We ran r²SCAN ΔSCF on Mg on Zn's site next to interstitial H in InGaZnO4 (space group P2/m) (Ga and Zn ordered in rows, charge +1, atom: Zn with 5 O at 1.93 to 2.26 Å, 2.2 Å from the defect) (remark: such values missed their lab check, which had only other elements) and found that its Zn 2p core-level shift (CLS) referenced to the ideal bulk crystal is 0.70 eV, its Zn 2p BE shift due to initial-state effects, relative to the perfect lattice is 0.69 eV and its core-hole screening component of the zinc 2p XPS chemical shift vs. the defect-free crystal is 0.01 eV. When a C atom (in a molecule with no bond to the surface; bonded to 2 C; one of 2 alike) of intact adsorbed 3-hexyne on amorphous SiO2 with 4.1 OH per nm² (coverage 0.69 per nm²) is calculated with HSE06 ΔSCF on r²SCAN+rVV10 geometries (remark: not checked against measurements; one small patch, and a learned potential made the glass; the surface is metastable, as it has a lower form), the core-level C 1s binding-energy shift (relative to C bonded to 2 C in gaseous hexyne) is 0.58 eV.